GeSi3 (space group P-4m2) by Tersoff (force field) -> volume 20.6 Å³ per atom
Fe2MnPd2Ni3 (space group Pmm2) by PET-OMat-S (machine-learned potential) (remark: not the ground state) -> volume 12.7 Å³ per atom
GeSi2Ti2Zr (space group Cmmm), uniaxially strained by -0.75% along [100] by DFT (PBE) -> volume 16.3 Å³ per atom
AsBaPZn2 (space group P4mm) by DFT (r2SCAN) -> volume 25.9 Å³ per atom